DFT results

compound; space group; case; method; result
BaAlF5; P212121; (100) surface, ending in F over F, F and F, from the bulk band edges; HSE06; E_vac − E_VBM 10.55 eV
SnTeS₄; P2/m; -; r²SCAN+rVV10; calculated electronic band gap 0.87 eV
Zr₉S₂; I4₁/amd; (110) surface, terminated by 2 Zr over 2 Zr; r²SCAN; specific surface energy 1.69 J/m2
ZnSeO₃; Pbca; (001) surface, terminated by O over Zn; r²SCAN; outward displacement of the outermost O atoms relative to the slab centre -0.06 Å